Calculated properties

DFT (PBE) run on Hf2 N1 (space group P4₂/mnm), +2.4% (110) biaxial strain finished: average DOS within approximately ±0.2 eV of the Fermi level = 0.431 states/eV per atom
PET-MAD-S 1.6 (machine-learned potential) run on Br6 Cd1 Cs2 Pb1 (space group Fm3̄m) (remark: without LO-TO splitting) finished: highest-frequency Γ mode without LO–TO splitting = 176 cm-1
DFT (r2SCAN) run on Cr3 O8 Tl2 V1 (space group R3̄m) finished: magnetic moment = 0.86 μB per atom
SevenNet-l3i5 (machine-learned potential) run on Bi1 Cd4 O4 Y1 (space group P4/mmm) finished: formation energy from the elements = -1.22 eV/atom
hybrid DFT (HSE06) run on PbSnCl4 (space group C2/m) finished: calculated minimum direct band gap = 3.666 eV
DFT-LDA run on Cr1 Fe3 Ge8 (space group C222) finished: average DOS within approximately ±0.4 eV of the Fermi level = 0.654 states/eV per atom, spin polarization P close to the Fermi level = -9.25 %, largest local spin magnetic moment μ_spin = 1.145 μB
DFT-LDA run on Ge1 Ni3 Pt1 Si3 (space group Pm) finished: average DOS within approximately ±0.2 eV of the Fermi level = 0.301 states/eV per atom
DFT (PBE) run on Co6 Sb17 Tm6 (space group I4̄3m) finished: formation energy from the elements = -0.24 eV/atom
SevenNet-0 (machine-learned potential) run on Co5 Cu3 (space group Fmm2) finished: incompressibility = 150 GPa
PET-OMAD-S (machine-learned potential) run on HfTiO4 (space group P-421m), +1% uniaxial strain along [100] finished: cell volume per atom = 11.4 Å3/atom
revPBE run on Sr2PdZnSi6 (space group Cm) finished: cell volume per atom = 19.6 Å3/atom
SevenNet-0 (machine-learned potential) run on Ag1 Cu2 Sn1 (space group Amm2), -1% (100) biaxial strain finished: cell volume per atom = 16.1 Å3/atom
DFT (PBE) run on Ca1 Cd1 Cl4, two-dimensional structure, uniaxially strained in-plane by -3%, normal to a shortest lattice vector (remark: without LO-TO splitting) finished: highest-frequency Γ mode without LO–TO splitting = 272 cm-1
PBE+D3(BJ) run on Ba1 N2 Si1 (space group R3m) (remark: doubtful) finished: average high-frequency dielectric constant = 7.895, mean long-wavelength refractive index = 2.810
DFT (PBEsol) run on Mn1 Si2 V1 (space group P2₁), under uniaxial strain of -1.2% in the [010] direction finished: cell volume per atom = 11.9 Å3/atom
DFT-LDA run on wurtzite ZnSe (space group P63mc) finished: energy relative to zinc blende = 5.16 meV atom⁻¹
DFT (PBEsol) run on K2TaNbO6 (space group Amm2) finished: calculated E_gap = 1.78 eV [measured: KTa0.5Nb0.5O3 (alloy): band gap 3.6 eV]
DFT (PBE) run on Cd2 Hf1 (space group P6₃/mmc), +2% equibiaxial strain in (0001), other strain components zero finished: average DOS within approximately ±0.4 eV of the Fermi level = 0.980 states/eV per atom, strain energy = 10.88 meV atom⁻¹, mean in-plane stress σ_∥ (positive = tensile) = 3.691 GPa
DFT (r2SCAN) run on Cd1 Mg1 O4 Zn2 (space group P3m1) finished: calculated minimum direct band gap = 0.916 eV
DFT-LDA run on Al3 Co1 Ni2 (space group P4/mmm), +1% (001) biaxial strain finished: average DOS within approximately ±0.4 eV of the Fermi level = 0.490 states/eV per atom, spin polarization P close to the Fermi level = 2.20 %, largest local spin magnetic moment μ_spin = 0.175 μB, strain energy = 1.417 meV atom⁻¹, mean in-plane stress σ_∥ (positive = tensile) = 1.849 GPa
DFT (PBEsol) run on N2 Sn1 Ti1 (space group Ima2) finished: hole effective mass m_h* harmonically averaged over directions = 0.413 m₀
DFT-LDA run on O4 Sn3 Zn1 (space group P4mm), under 2 GPa (remark: doubtful) finished: CBM effective mass = 0.37 m₀
DFT (PBEsol) run on Ge1 Si1 W1 (space group Cmcm), -1% (010) biaxial strain (remark: doubtful) finished: average DOS within approximately ±0.2 eV of the Fermi level = 0.162 states/eV per atom
LAK run on Cl3 Cu1 Na2 (space group P3̄m1) finished: calculated minimum direct band gap = 2.402 eV